Simulation summary

| Formula | Symmetry | System | Functional | Remark | Result |
|---|---|---|---|---|---|
| Sn3SeS5 | P3m1, trigonal | (0001)-plane biaxial strain: +1.5%, cell clamped out of plane | PET-MAD-S 1.6+D3(BJ) (machine-learned potential) | - | lowest Γ-point phonon frequency excluding acoustic modes (imaginary reported as negative) 22.85 cm-1 |
| Sc6BCSn2 | Fm-3m | - | r2SCAN meta-GGA | - | V/N 19.3 A^3/atom |
| ZrAu2Ga | Fm-3m, cubic | fixed ZrCu2Ga cell | DFT (PBEsol) | doubtful | avg. Fermi velocity vF 7.568 10⁵ m/s |
| CoAuNi | I4mm, tetragonal | - | HSE06 hybrid DFT | doubtful: the cell isn't fully relaxed | ΔEf -0.02 eV/atom |
| MoMn5 | C2/m, monoclinic | - | DFT (PBEsol) | without LO-TO splitting | highest optical phonon frequency at Γ 293 cm-1 |
| In5AlP4As2 | P3m1, trigonal | - | r2SCAN meta-GGA | - | ΔEf -0.41 eV/atom |
| Li3NbS3Te | R3m, rhombohedral | - | DFT-LDA | - | ε∞ (isotropic average) 3.579; n_avg (long-wavelength limit, mean over directions) 1.892; Δn (ne − no) 0.101 |
| CdInPSe | R3m, rhombohedral | - | DFT-LDA | - | C13 42.64 GPa; C33 113.7 GPa; C44 20.71 GPa; Poisson's ratio (Voigt–Reuss–Hill average) 0.333; aggregate compressional wave velocity VP 4.241 km s⁻¹; transverse wave speed cT in a polycrystalline solid 2.124 km s⁻¹ |
| Ru7Pd | Im-3m, cubic | - | DFT (PBEsol) | - | V/N 13.9 A^3/atom |
| Ba2BN2Cl | R-3m | - | DFT-LDA | - | lowest Γ-point phonon frequency excluding acoustic modes (imaginary reported as negative) 46.84 cm-1 |
| TaS2F | Imma, orthorhombic | - | r2SCAN meta-GGA | - | N(E) within ~0.2 eV of EF 0.137 states/eV per atom |
| InGa2AsSb2 | Cm, monoclinic | - | HSE06 hybrid DFT | doubtful: it includes the strain energy of another functional's geometry | ΔEf -0.27 eV/atom |